DFT results

crystal	symmetry	functional	E_f [eV/atom]
Ca4MgPt	F-43m	r²SCAN	-0.5
AlRuSc	Imma	r²SCAN	-0.7
C24H16Br4Cu2FeN8	P-1	r2SCAN+rVV10	0.1
PtIrHfSc	F-43m	r²SCAN	-1.1